The etch step (*O)SiF3 + H2(g) → *OH + SiHF3(g) (H2 breaking the last Si-O back bond; once the site has reacted with 2 HF) on amorphous SiO2 with a surface OH concentration of 4.1 × 10¹⁴ cm⁻² (reaction site: Si, initial bonds to F: 1.56, 1.57 and 1.57 Å, to O: 1.60 Å, bond broken: 1.60 Å, cell area: 1.45 nm²) was studied in HSE06-D3(BJ)//r2SCAN+rVV10 with a ωB97M-V cluster correction (remark: not checked against measurements; a better way to the gas may need less; one patch of a glass that a learned potential made; one site of one small amorphous model; the surface is metastable, as it has a lower form), where its desorption energy of the gaseous product equals 0.46 eV.